DFT results

Q: What does LDA against the same mixture give for Th5Si3N (P63/mcm) (compare: mixture)?
A: The energy above the competing phase assemblage in the local-density approximation is 47 meV atom⁻¹.

Q: What does LDA against the same mixture give for NbNi5Te2 (I4/mmm) (compare: mixture)?
A: The energy above the competing phase assemblage in the local-density approximation is -13 meV atom⁻¹.

Task: estimate the LDA against the same mixture result for delafossite CuFeO₂ (#166) (compare: mixture).
Answer: energy above the competing phase assemblage in the local-density approximation -12 meV atom⁻¹

Task: estimate the LDA against the same mixture result for Ba₂NiTaO₆ (#166) (compare: mixture).
Answer: energy above the competing phase assemblage in the local-density approximation 42 meV atom⁻¹

Task: estimate the LDA against the same mixture result for GdGaAl (#187) (compare: mixture).
Answer: energy above the competing phase assemblage in the local-density approximation 14 meV atom⁻¹

Task: estimate the LDA against the same mixture result for NaLi(N₃)₂ (#12) (compare: mixture).
Answer: energy above the competing phase assemblage in the local-density approximation 11 meV atom⁻¹

Task: estimate the LDA against the same mixture result for LiSr2FeN2 (P42/mnm) (compare: mixture).
Answer: energy above the competing phase assemblage in the local-density approximation 82 meV atom⁻¹

Q: What does LDA against the same mixture give for MgZr₂Ni₂ (#127) (compare: mixture)?
A: The energy above the competing phase assemblage in the local-density approximation is -14 meV atom⁻¹.